First-principles data

orthorhombic SnZn5Sc2 (Cmcm)
functional: r2SCAN
tin electric field gradient (V_zz): -1.87 ×10²¹ V/m²
asymmetry parameter of the electric field gradient at Sn: 0.18

monoclinic GaCuPt4 (C2/m)
functional: r2SCAN
C11: 290 GPa
C12: 194 GPa
C13: 199 GPa
C22: 368 GPa
C23: 143 GPa
C33: 367 GPa

monoclinic FeK3O3 (C2/m)
functional: r²SCAN+U
electron effective mass for density of states calculations: 0.88 m0
effective DOS N_c (T = 300 K): 2.1e+19 per cm³
CB1–CB2 separation within the CBM spin channel: 0.51 eV
effective mass of a hole (m*_h): 11 m0
density of states effective mass of holes: 8.8 m0
effective density of states in the valence band at 300 K: 6.5e+20 per cm³

tetragonal Sn4Ir3RhSr2 (P-4m2)
functional: r2SCAN
C_abs/V of a small sphere in water (400–700 nm): 25 μm²/μm³
C_abs/V of a small sphere in water (700–1350 nm): 5.2 μm²/μm³

cubic In4Pt13Sc6 (Im-3m)
functional: r2SCAN
lightness (L*): 78
a*: -2
CIE 1976 b* coordinate: -2
chroma (C*_ab): 3

orthorhombic Ba3GeO4 (Pmn21)
functional: HSE06
calculated VBM–CBM gap: 3.59 eV

Fr2EuP2O7 (C2/c)
functional: r2SCAN
total magnetic moment per atom: 0.58 Bohr magnetons per atom

orthorhombic MgK2S2 (Ibam)
functional: r²SCAN+rVV10
E_above_hull: 0.0 meV per atom
cohesive energy: 3.49 eV atom⁻¹
D_calc: 2.04 g/cm^3